transition-state theory on rev-vdW-DF2//r2SCAN+rVV10 predicts that the reaction 2 C8H17S* → C16H34S* + S* at a full inhibitor layer of 1-octanethiol (bound by OctSH → C8H17S* + ½ H2; 5.6 per nm²) on clean TiN(100) (1.78 nm² surface unit cell) (remark: r2SCAN+rVV10 missed its lab check on layers' densities and losses; a higher saddle may lie on the way; with estimated vibrations) has an Arrhenius parameter Ea for the forward rate constant at 250 °C of 1.82 eV, a log10(kf/s⁻¹) at 250 °C of -4.0 and a log₁₀ of the forward reaction rate per surface site (s⁻¹) at 250 °C, back reaction ignored of -4.0.